First-principles data

Q: What does r2SCAN ΔSCF on r2SCAN+rVV10 geometries give for a C atom (in C5H7O2; bonded to O and 2 C; one of 2 alike) of reacted acetylacetone (enol) (split into C5H7O2 (on Hf) and H (on O)) on bare a-HfO₂ surface (adsorption density 0.84 nm⁻²) (remark: not checked against measurements; one small patch, and a learned potential made the glass; other products may be lower; less sure, as electrons probably drifted into a level that the hole pulls down)?
A: The core-electron binding-energy shift of C 1s relative to C bonded to O and 2 C in Hacac vapour, C–O 1.25 Å, C–C 1.43 to 1.50 Å is 0.15 eV and the final-state (screening) part of the C 1s shift (relative to C bonded to O and 2 C in gaseous Hacac, C-O 1.25 Å, C-C 1.43 to 1.50 Å) is -1.49 eV.

Q: What does ωB97M-V//ωB97X-D3(BJ) give for the gas-phase ion-pair formation e⁻ + AsCl2(OiPr) → AsCl2⁻ + OiPr⁺ (rearranged) + e⁻ (remark: not checked against measurements; a ground state's spin is unsure)?
A: The thermochemical reaction threshold ΔE(0 K) is 7.04 eV.